Calculated properties

At the r²SCAN-D4//ωB97X-D3(BJ) level, the gas-phase dissociation Ir(Me-amd)(CO) → Ir(CO) + Me-amd (Me-amd: N,N'-dimethylacetamidinato) (remark: not checked against measurements) shows a bond dissociation energy at 0 K of 3.49 eV.
According to rev-vdW-DF2, breakdown of CCN already adsorbed on Co/Si-terminated CoSi(100) into CN* and adsorbed C (remark: not checked against measurements; the surface itself rearranges) has a reaction energy (each species adsorbed separately) of 0.60 eV.
According to LAK on r²SCAN geometries, an O atom (bonded to 1 In and 2 Ga at 1.82 to 2.26 Å) in amorphous InGaZnO4 of low density (4.75 g/cm³) (defect-free, quenched sample 6) (remark: such values missed their lab check; a learned potential made the glass) has a quadrupole coupling C_Q of ¹⁷O of 5.10 MHz.
According to RPBE on r²SCAN+rVV10 geometries, one Fe atom on free-standing monolayer h-BN with a four-atom hole (one N and its three neighbours) whose 6 rim atoms each carry one H (remark: not checked against measurements) has a barrier to pass through the sheet from where it lands of 0.73 eV.